First-principles data

Calculations on N on the C site (5-fold site) in rhombohedral Al4C3 (doped at 1 in 12, biaxially strained by +1.5% in the (0001) plane) with LDA (remark: doubtful: it includes the strain energy of another functional's geometry) yield an energy of substitution of -2.13 eV.
With r2SCAN, we obtain for the alpha-cristobalite SiO2 (001) surface (21.1-Å-thick slab) an electron affinity χ of 3.83 eV. Experimentally, SiO2 (amorphous) has an electron affinity of 0.9 eV (298 K).
Calculations on ordered BaSi0.25Ge0.75O3 (P1, no. 1) with MACE-MPA-0 (machine-learned potential) yield a S-wave velocity of the polycrystalline material of 2.309 km s⁻¹ and a θD from elastic constants of 294.8 K.
Calculations on the ordered Ge0.5Si0.5O2 (100) surface (Cmmm, no. 65) (6.1-Å-thick slab) with SCAN yield an electron affinity χ of 4.67 eV.
With PBE+D3(BJ), we obtain for the (100) surface of Au3In (I4/mmm) (6.2 Å film) a calculated energy band gap of 0.00 eV.
Calculations on Mg3Be2O5 (Imm2, no. 44) with PBEsol yield an effective mass of electrons of 0.39 m₀.
Calculations on the Al2Ga2GeO8 (001) surface (C2/m, no. 12) (7.6-Å-thick slab) with r2SCAN+D3(BJ) yield an electron affinity χ of 4.98 eV.
With HSE06@PBE, we obtain for the SnGe2SeTe2 (11-20) surface (P3m1, no. 156) (6.3-Å-thick slab) an ionization potential of 5.10 eV.